First-principles data

TaNaSO$_2$ (space group P4/mmm, tetragonal) | SevenNet-l3i5 (machine-learned potential) (remark: doubtful: the cell and its end members may not have kept one structure) | formation energy referenced to the Pm-3m phases of NaTaO$_3$ and NaTaS$_3$: 41.74 meV/atom